First-principles data

LuSBr (space group Pmmn), neutral H interstitial, 24-atom cell / rVV10 / total spin moment m_s of the cell: 1 μ_B / maximum site-projected spin moment: 0.337 μ_B
wolframite-type ScNbO₄ (space group P2/c, monoclinic), hafnium incorporated on the scandium sublattice, 1 in every 4 substituted / DFT-LDA / total spin moment m_s of the cell: 0.949 μ_B / maximum site-projected spin moment: 0.432 μ_B
monoclinic LiH₃NI (space group P2₁, monoclinic), nickel incorporated on the lithium sublattice, 1 in every 12 substituted / r2SCAN+D3(BJ) / total spin moment m_s of the cell: 1 μ_B / maximum site-projected spin moment: 0.889 μ_B
Li₂TeI₆, antimony incorporated on the tellurium sublattice in a sheet, 1 in every 7 substituted / PBEsol+D3 / total spin moment m_s of the cell: 0.998 μ_B / maximum site-projected spin moment: 0.112 μ_B
IrRh2Ni5 (space group I4/mmm), In substituting for Ir, 1 in 4 / GGA-PBEsol (remark: doubtful) / total spin moment m_s of the cell: 12.78 μ_B
rhombohedral MgCN₂ (space group R3̄m, rhombohedral), erbium incorporated on the magnesium sublattice, 1 in every 16 substituted / HSE / total spin moment m_s of the cell: 4 μ_B / maximum site-projected spin moment: 3.151 μ_B
CsTlBr2 (space group R-3m), S substituting for Br, 1 in 14 / SCAN+rVV10 / total spin moment m_s of the cell: 0.995 μ_B / maximum site-projected spin moment: 0.358 μ_B
Mg2SiO4 (space group Cmc21), Mn substituting for Mg (6-fold site), 1 in 12 / GGA-PBEsol / total spin moment m_s of the cell: 5 μ_B / maximum site-projected spin moment: 4.073 μ_B
tetragonal BiSeO (space group I4/mmm, tetragonal), arsenic incorporated on the selenium sublattice, 1 in every 10 substituted / r2SCAN+D4 / total spin moment m_s of the cell: 1 μ_B / maximum site-projected spin moment: 0.186 μ_B
InN (space group F-43m), Br substituting for N, 1 in 16 / optB88-vdW (remark: doubtful) / total spin moment m_s of the cell: 0.116 μ_B / maximum site-projected spin moment: 0.004 μ_B
orthorhombic Ga₂MnWO₈ (space group Cmmm, orthorhombic), tin incorporated on the gallium sublattice, 1 in every 8 substituted / r2SCAN-L / total spin moment m_s of the cell: 12.93 μ_B / maximum site-projected spin moment: 2.869 μ_B
cubic TiTaFeCo (space group F4̄3m, cubic), neutral tantalum antisite on the cobalt site, 32-atom host supercell / GGA-PBEsol (remark: doubtful) / total spin moment m_s of the cell: 10.19 μ_B
β-InSe (space group P63/mmc), Cd substituting for In, 1 in 16 / r2SCAN+D3(BJ) (remark: doubtful: the moment doesn't fit the electron count, so bands are partly filled on this k-mesh) / total spin moment m_s of the cell: 0.556 μ_B / maximum site-projected spin moment: 0.040 μ_B
rhombohedral Ga₇P₃As₄ (space group R3m, rhombohedral), neutral vacant arsenic site (site 2 of 4), 42-atom host supercell / r2SCAN+D4 (remark: doubtful: the moment doesn't fit the electron count, so bands are partly filled on this k-mesh) / total spin moment m_s of the cell: 0.625 μ_B / maximum site-projected spin moment: 0.062 μ_B
orthorhombic Ba₃Ti₂PbO₉ (space group Amm2, orthorhombic), neutral lead self-interstitial, 30-atom host supercell / r²SCAN (remark: doubtful: the moment doesn't fit the electron count, so bands are partly filled on this k-mesh) / total spin moment m_s of the cell: 0.889 μ_B / maximum site-projected spin moment: 0.133 μ_B
Y4S3O4 (space group Amm2), neutral Y vacancy (site 2 of 3), 33-atom cell / BEEF-vdW / total spin moment m_s of the cell: 1 μ_B / maximum site-projected spin moment: 0.162 μ_B
Rb2CrH5 (space group P4/mmm), Ni substituting for Cr, 1 in 4 / GGA-PBEsol (remark: not the ground state) / total spin moment m_s of the cell: 10 μ_B / maximum site-projected spin moment: 2.434 μ_B
orthorhombic ordered Ga₀.₂₅Al₀.₇₅P (space group Amm2, orthorhombic), neutral vacant aluminum site (site 2 of 2), 32-atom host supercell / EV93 (remark: doubtful: the moment doesn't fit the electron count, so bands are partly filled on this k-mesh) / total spin moment m_s of the cell: 1.666 μ_B / maximum site-projected spin moment: 0.287 μ_B
orthorhombic MgScCrS₄ (space group Imma, orthorhombic), neutral chromium antisite on the magnesium site, 28-atom host supercell / GGA-PBEsol / total spin moment m_s of the cell: 16 μ_B / maximum site-projected spin moment: 3.183 μ_B
orthorhombic MgVO₃ (space group Cmcm, orthorhombic), arsenic incorporated on the vanadium sublattice, 1 in every 6 substituted / GGA-PBEsol / total spin moment m_s of the cell: 4 μ_B / maximum site-projected spin moment: 0.755 μ_B
PtSe₂Br₂, neutral selenium antisite on the bromine site in a sheet, 20-atom host supercell / DFT-LDA / total spin moment m_s of the cell: 1 μ_B / maximum site-projected spin moment: 0.395 μ_B
orthorhombic SiCl₂ (space group Pnma, orthorhombic), arsenic incorporated on the silicon sublattice, 1 in every 8 substituted / r2SCAN+rVV10 (remark: doubtful) / total spin moment m_s of the cell: 0.167 μ_B / maximum site-projected spin moment: 0.018 μ_B
monoclinic NaYO₂ (space group C2/c, monoclinic), neutral vacant yttrium site (site 1 of 2), 32-atom host supercell / GGA-PBEsol / total spin moment m_s of the cell: 3 μ_B / maximum site-projected spin moment: 0.413 μ_B
monoclinic K₂PuCl₆ (space group C2/m, monoclinic), fluorine incorporated on the chlorine sublattice (2-fold site), 1 in every 24 substituted / GGA-PBEsol / total spin moment m_s of the cell: 16 μ_B / maximum site-projected spin moment: 3.952 μ_B